crystal  symmetry  case  lab value  functional  result
CoH₆Sr₂  Fm3̄m  -  -  r2SCAN meta-GGA  volume 11.2 Å³/atom
AcCuNb2O7  Amm2  -  -  r2SCAN meta-GGA  density 5.96 g/cm³; energy above competing phases 93 meV/atom; cohesive energy 6.40 eV/atom
LaRhZn2  Cmcm  -  -  r2SCAN meta-GGA  bulk modulus 76 GPa
I₆Nb₂Se  Cc  -  -  r²SCAN+rVV10  magnetic moment 0.00 μB/atom
AsPSSn  Pmn2₁  -  -  HSE06 hybrid DFT  calculated band gap 0.88 eV
PtSb₂Y₆  P6̄2m  -  -  r2SCAN meta-GGA  formation energy -0.99 eV/atom
CsLiO₄S  F4̄3m  -  -  DD-r²SCANH with spin-orbit coupling  calculated band gap 9.81 eV
Mn2GeTcO6  R3  transition: Curie  -  r2SCAN meta-GGA  energy of disordered spins above the order 59 meV per spin; share of their size that disordered spins keep 101 %; change of pressure as the spins disorder 1.1 GPa
Fe₄MnO₈  C2/m  -  -  r²SCAN+U  largest atomic moment 3.91 μB; magnetisation 0.25 T; lead of parallel spins over the best other order -227 meV per magnetic atom
Ge₂Ir₂Sr  I4/mmm  -  -  r2SCAN meta-GGA  formation energy -0.72 eV/atom
BiTeI  Pnma  -  BiTeI (P3m1): optical gap = 0.45 eV (295 K, indirect edge, includes participating phonon energy, absorption edge)  HSE06 hybrid DFT  calculated band gap 1.71 eV
CsMgNaO₂  C2/c  -  -  r2SCAN meta-GGA  volume 16.7 Å³/atom
I₄MnRb₂  P2₁/m  -  -  r²SCAN+rVV10  largest atomic moment 4.39 μB; magnetisation 0.00 T; lead of parallel spins over the best other order -2 meV per magnetic atom
Rb2K2OsO4  C2/m  -  -  r2SCAN meta-GGA  calculated band gap 0.79 eV
AsF₄Fe₂Y  C2  -  -  r²SCAN+U  density 4.17 g/cm³
La₃N₅W  I4/mcm  -  -  r2SCAN meta-GGA  volume 15.8 Å³/atom